Ba3Sn2 (P4/mbm); r²SCAN+rVV10; ρ_calc: 5.10 g/cm^3; decomposition energy (negative if stable): 104 meV per atom; E_coh: 3.45 eV per atom; N(EF): 0.96 per eV per atom
MnFeSiO4 (Pnma); r²SCAN+U; formation energy: -2.37 eV per atom
KCuHfS3 (Cmcm); AMSET (on r²SCAN's bands); electron mobility in the photodiode: 11.0 cm2/V·s; hole drift mobility in the photodiode: 13.8 cm2/V·s
RbAs (P212121); r²SCAN+rVV10; net spin moment: 0.00 μB/atom